{"compound": "thermal atomic layer deposition of Ir on Ir(111) using Ir(CH2CHCH2)(CO)3, O2 and H2, pulsed in that order", "system": "doses: 10 Pa for 2 s then 100 Pa for 10 s then 100 Pa for 10 s, with 5 s purges", "method": "a mean-field microkinetic model on optB88-vdW//rev-vdW-DF2 (worse than guessing on published processes)", "remark": "this model missed its lab check; the model has no sink for the precursor's carbon, so any that stays limits growth; self-limited growth; growth that counts as self-limited may still rise with the dose", "net Ir gain per ALD cycle at a substrate temperature of 200 °C [atoms/nm²]": 14}